DFT results

With DFT (PBEsol), we obtain for WV4Ti [F-43m, #216] a lowest zone-centre optic mode frequency (negative when imaginary) of 158.9 cm⁻¹.

Calculations on HgAg2SiS4 [Pmn2_1, #31] with SCAN (remark: doubtful: it includes the strain energy of another functional's geometry) yield a formation energy of -0.41 eV atom⁻¹.